First-principles data

Task: estimate the SevenNet-0 (machine-learned potential) result for Nb$_{9}$AlB$_{17}$ [C2/m] (pair in the close arrangement).
Answer: pair interaction energy (negative = attractive) 0.222 eV

Q: What does PBEsol give for Au$_{8}$CdCu$_{5}$Zn$_{2}$ [P-1] (pair arrangement: intermediate) (remark: doubtful)?
A: The pair interaction energy (negative = attractive) is -0.155 eV.

Q: What does HSE06 give for Nb$_{2}$PtRh$_{5}$ [P4/mmm] (distant pair) (remark: doubtful: it includes the strain energy of another functional's geometry)?
A: The pair interaction energy (negative = attractive) is 0.171 eV.

Q: What does r2SCAN+rVV10 give for FeW$_{7}$B$_{4}$ [Amm2] (distant pair) (remark: doubtful: it includes the strain energy of another functional's geometry)?
A: The pair interaction energy (negative = attractive) is 0.200 eV.

Task: estimate the MACE-MPA-0 (machine-learned potential) result for Ag$_{2}$In$_{9}$Pb [C2/m] (distant pair).
Answer: pair interaction energy (negative = attractive) -0.028 eV

Task: estimate the OFR2 result for Ag$_{25}$Ge$_{2}$ [R-3m] (distant pair) (remark: doubtful: it includes the strain energy of another functional's geometry).
Answer: pair interaction energy (negative = attractive) -0.004 eV

Q: What does HSE06 give for Pt$_{16}$Au$_{2}$Ag$_{9}$ [C2/m] (distant pair) (remark: doubtful: it includes the strain energy of another functional's geometry)?
A: The pair interaction energy (negative = attractive) is -0.005 eV.

Task: estimate the HSE06 result for Ga4B4P5TeSb2 [P1] (middle pair) (remark: doubtful: it includes the strain energy of another functional's geometry).
Answer: pair interaction energy (negative = attractive) 0.249 eV

Q: What does r2SCAN+rVV10 give for Zn$_{4}$NiP$_{7}$ [P1] (pair in the close arrangement) (remark: doubtful: the reference from which the result counts may be unsound)?
A: The pair interaction energy (negative = attractive) is -1.740 eV.

Task: estimate the CHGNet 0.3.0 (machine-learned potential) result for Pd$_{18}$Tl$_{2}$In$_{25}$ [R3m] (distant pair).
Answer: pair interaction energy (negative = attractive) 0.018 eV

Q: What does PET-MAD-S 1.6+D3(BJ) (machine-learned potential) give for Y$_{4}$Zn$_{2}$Ge$_{2}$AsN$_{7}$ [P1] (pair arrangement: intermediate) (remark: doubtful: the cells may differ in a second way, such as a distortion that only some of them made, so their differences needn't come from the stated change)?
A: The pair interaction energy (negative = attractive) is 2.613 eV.

Task: estimate the LDA result for Mo$_{6}$S$_{7}$Br [P1] (pair in the close arrangement) (remark: doubtful: it includes the strain energy of another functional's geometry).
Answer: pair interaction energy (negative = attractive) 1.170 eV

Q: What does r2SCAN+SOC give for Zr15C10N2O3 [P-1] (far pair) (remark: doubtful: it includes the strain energy of another functional's geometry)?
A: The pair interaction energy (negative = attractive) is -0.050 eV.

Q: What does HSE06 give for Pt$_{4}$Ag$_{2}$Se$_{7}$S [C2] (distant pair) (remark: doubtful: it includes the strain energy of another functional's geometry)?
A: The pair interaction energy (negative = attractive) is 0.044 eV.

Task: estimate the HSE06 result for Ti7AgC8 [Fmmm] (close pair) (remark: doubtful: it includes the strain energy of another functional's geometry).
Answer: pair interaction energy (negative = attractive) -0.037 eV

Q: What does PBEsol give for Mg5PbNb2Ir8 [Cmmm] (middle pair) (remark: doubtful)?
A: The pair interaction energy (negative = attractive) is 0.573 eV.